DFT results

NbB (space group I41/amd), (110) surface by r²SCAN → surface energy γ 3.2 J/m²
Al2O3 (20-21) surface (space group P6_1) by r²SCAN (remark: may be polar) → surface energy γ 1.7 J/m² [measured: Al2O3 (phase not stated): mean surface energy 0.905 J/m² (face)]
CuIr5La8 (211) surface (space group I-4) by r²SCAN → surface energy γ 0.9 J/m²
CuO20V8 (010) surface (space group Amm2) by r²SCAN → surface energy γ 0.6 J/m²
BiO4P (021) surface (space group Cmcm) by r²SCAN (remark: may be polar) → surface energy γ 1.0 J/m²
HTB-F3Fe (110) surface by r2SCAN+U → surface energy γ 0.4 J/m²
GdO8Pr5 (11-20) surface (space group P3m1) by r²SCAN → surface energy γ 1.2 J/m²
B2Fe3Gd (20-21) surface (space group P6/mmm) by r²SCAN (remark: perhaps lowered by a distortion) → surface energy γ 2.0 J/m²
Cs4LiMgFe2(CN)12 (space group R-3m), (10-14) surface by r²SCAN → surface energy γ 0.3 J/m²
AgAl2CuS4 (011) surface (space group Pc) by r²SCAN → surface energy γ 0.5 J/m²
Ga2SiTa2Zr3 (110) surface (space group Cmcm) by r²SCAN → surface energy γ 2.2 J/m²
CuFe2Ni (101) surface (space group P4/mmm) by r²SCAN → surface energy γ 2.4 J/m²
CCl3Cs4N (010) surface (space group Aem2) by r²SCAN → surface energy γ 0.2 J/m²
Fe3RhAl4 (space group I4/mmm), (211) surface by r²SCAN → surface energy γ 2.2 J/m²
Mn3Ni24Si5 (111) surface (space group Pm-3m) by r²SCAN → surface energy γ 2.0 J/m²
MgNa4O6W (131) surface (space group C2/m) by r2SCAN+rVV10 → surface energy γ 0.8 J/m²